Simulation summary

| Crystal | Space group | System | Method | Calculated smallest direct gap [eV] |
|---|---|---|---|---|
| CsInBiH | #156 | (11-20) facet, t_film = 9.5 Å | HSE06 | 1.589 |